Calculated properties

Formula; Symmetry; Case; Theory; Remark; Result; lab value
KLiMgTe2; I-4m2; -; r2SCAN; -; CBM effective mass 0.24 m₀; -
Cd2HfO4; C2/m; +1.5% biaxial strain in the (001) plane; LDA; -; "energy relative to the unstrained structure 2.383 meV per atom; average of the two in-plane principal stresses (tension taken as positive) 2.164 GPa"; -
Cs2NaLuF6; Fm-3m; -; PBEsol; -; cell volume per atom 18 Å3/atom; -
Sc3In3BN7; R3m; -; r2SCAN; without LO-TO splitting; ω_max(Γ) 690 1/cm; -
Mg3Sc2Ru; P4/mmm; -; r2SCAN; -; cell volume per atom 21 Å3/atom; -
HgMg4Se2Te3; R3m; -; SevenNet-0 (machine-learned potential); -; cell volume per atom 32 Å3/atom; -
Mg6CdZnTe8; P4/mmm; -; MACE-MPA-0 (machine-learned potential); -; "G_Hill 22.22 GPa; modulus of elasticity (Hill average) 56.82 GPa; C11 73.42 GPa; C12 26.92 GPa; C13 27.30 GPa; C33 75.06 GPa"; -
ZnLaScCd; F-43m; -; HSE06; -; bulk modulus K 58 GPa; -
chalcopyrite CuInSe2; -; -; r2SCAN; -; "cell parameter a 5.803 Å; unit cell dimension c 11.67 Å; density 5.683 g/cc; mean nearest-neighbour (NN) spacing 2.472 Å; shortest In nearest-neighbour distance 2.620 Å; maximum first-shell In–neighbour separation r_max 2.620 Å"; a = 5.79, c = 11.62 Å (chalcopyrite), density = 5.65 g/cm³ (chalcopyrite)
Ra2MgSeO6; Fm-3m; -; PET-MAD-S 1.6 (machine-learned potential); -; wavenumber of the lowest-lying optical phonon at the Brillouin zone centre (negative if imaginary) 112.0 1/cm; -
stannite Cu2CdSnSe4; I-42m; -3.6% biaxial strain in the (100) plane; LDA; -; "energy relative to the unstrained structure 13.07 meV per atom; average of the two in-plane principal stresses (tension taken as positive) -2.526 GPa"; -
TiRh4Zn2Al; P4/mmm; -; r2SCAN; -; "cell parameter a 4.231 Å; unit cell dimension c 6.034 Å; density 9.488 g/cc; mean nearest-neighbour (NN) spacing 2.591 Å"; -